MnBi2F12 in P1 by r2SCAN+U => saturation magnetic polarisation J_s 0.17 T
NbMgAc2O6 in P21/c by r²SCAN => saturation magnetic polarisation J_s 0.087 T